Simulation summary

Task: estimate the DFT-r2SCAN result for LaNi3P2 (P6/mmm).
Answer: mass per unit volume 7.20 g/cm3, E_compound − E_competing phases 242 meV atom⁻¹, cohesive energy per atom 4.84 eV per atom and density of states at the Fermi energy 0.60 per eV per atom

Task: estimate the r2SCAN+rVV10 result for LiBaAs (#187).
Answer: volume 27 Å^3/atom

Task: estimate the DFT-HSE06 result for LaGaO3 (Cmcm).
Answer: calculated band-gap energy 4.3 eV
Measurements on LaGaO3 (orthorhombic perovskite, Pnma) find a band gap of 4.4 eV.

Task: estimate the r2SCAN+rVV10 result for PbLa2Se4 (#122).
Answer: net magnetic moment μ 0.0 μB per atom

Task: estimate the DFT-PBE result for KAg2PS4 (#121).
Answer: mass per unit volume 3.66 g/cm3, E_compound − E_competing phases -23 meV atom⁻¹ and cohesive energy per atom 3.19 eV per atom

Q: What does DFT-PBE give for MgMnNi2 (#225)?
A: The net magnetic moment μ is 1.1 μB per atom.

Q: What does DFT-r2SCAN give for BiSb(BO3)2 (#7)?
A: The maximum thickness-shear mode (TSM) coupling k² is 21.7 %, the maximum effective transverse piezoelectric coefficient e31,f is 0.90 C m⁻² and the maximum energy harvesting figure of merit e31,f²/ε is 7.1 GPa.

Task: estimate the DFT-PBE result for Cr2NiSi6 (C222).
Answer: mass per unit volume 5.03 g/cm3, E_compound − E_competing phases 203 meV atom⁻¹, cohesive energy per atom 4.64 eV per atom and density of states at the Fermi energy 0.41 per eV per atom

Q: What does r2SCAN+U give for CoFeF6 (#123)?
A: The mass per unit volume is 3.39 g/cm3 and the E_compound − E_competing phases is 18 meV atom⁻¹.

Q: What does r2SCAN+U give for CoMnF4 (#10)?
A: The volume is 12 Å^3/atom.

Q: What does PBEsol, at 300 K with vibrations give for YbU2ON2 (I4/mmm)?
A: The vibrationally corrected PBEsol equilibrium volume at 300 K is 13.73 Å^3/atom.

Q: What does r2SCAN+U give for FeCrO4(OH) (#2)?
A: The mass per unit volume is 3.36 g/cm3 and the E_compound − E_competing phases is -30 meV atom⁻¹.

Task: estimate the DFT-r2SCAN result for V4SeS3 (#25).
Answer: net magnetic moment μ 0.0 μB per atom

Task: estimate the DFT-HSE06 result for CsNO3 (caesium nitrate) (#160) (remark: relaxed again to a c axis 33% longer than its try's).
Answer: bulk modulus calculated with the HSE06 hybrid functional 11 GPa, shear modulus calculated with the HSE06 hybrid functional 5 GPa and Young's modulus E from the HSE06 hybrid functional 12 GPa
As measured, CsNO3 (P31) has a bulk modulus of 19.2 GPa.

Q: What does DFT-r2SCAN give for Y6NiAl2 (#225) (remark: the magnetic order is undecided)?
A: The net magnetic moment μ is 0.2 μB per atom.

Q: What does DFT-r2SCAN give for SrPt (#225)?
A: The ΔH_f is -0.7 eV per atom.

Task: estimate the DFT-r2SCAN result for PbZnF4 (I41/a).
Answer: net magnetic moment μ 0.0 μB per atom

Q: What does DFT-r2SCAN give for Li3La3Sb4 (R-3m)?
A: The mass per unit volume is 5.47 g/cm3, the E_compound − E_competing phases is 0 meV atom⁻¹ and the cohesive energy per atom is 3.91 eV per atom.

Task: estimate the DFT-PBE result for NaLiWO4 (Imma).
Answer: net magnetic moment μ 0.0 μB per atom

Q: What does DFT-PBE give for Na3SbS3 (trisodium thioantimonite) (#161)?
A: The mass per unit volume is 2.76 g/cm3, the E_compound − E_competing phases is -23 meV atom⁻¹ and the cohesive energy per atom is 3.04 eV per atom.

Q: What does r2SCAN+rVV10 give for Au2TcI6 (#148)?
A: The volume is 33 Å^3/atom.

Task: estimate the DFT-r2SCAN result for GdCo3Al2 (#191).
Answer: net magnetic moment μ 0.8 μB per atom

Q: What does r2SCAN+rVV10 give for K4BaAs2 (#62)?
A: The volume is 37 Å^3/atom.

Q: What does DFT-r2SCAN give for Sr2MnGeO6 (#225)?
A: The net magnetic moment μ is 0.0 μB per atom.